{"compound": "sapphire (Al2O3)", "system": "Ca-Ca pair (Ca_Al–Ca_Al), charge -1, spin 1/2, about C1 symmetry, nucleus: Al with 6 O at 1.82 to 1.97 Å, 1.92 Å from the atom with the most spin", "method": "PBEsol on HSE06 geometries", "remark": "the isotropic part lacks core polarization", "a_iso(²⁷Al) [MHz]": -14.3, "²⁷Al dipolar hyperfine coupling b (A_∥ = a_iso + 2b) [MHz]": 0.65}
{"compound": "B_Si with additional H near the SiO2/Si(001) interface of model 2", "system": "8.0 Å from interface 1 on the Si side", "method": "HSE06", "remark": "one site in one model; not checked against measurements", "binding energy E_b (> 0 if bound) with respect to the H interstitial 7.0 Å deep in Si, for E_F at the Si VBM [eV]": 0.85, "binding energy relative to interstitial H at a depth of 7.0 Å in the Si (positive if bound) with the Fermi level at Si midgap [eV]": 0.85, "hydrogen binding energy relative to its interstitial position 7.0 Å into the silicon (Fermi energy at the conduction-band minimum of Si, positive if favourable) [eV]": 0.13}